DFT results

crystal, symmetry, theory, unit-cell parameter a [Å], lattice parameter c [Å]
hexagonal titanium niobium aluminum carbide (TiNb4AlC2), P-6m2, DFT-PBEsol, 3.073, 14.22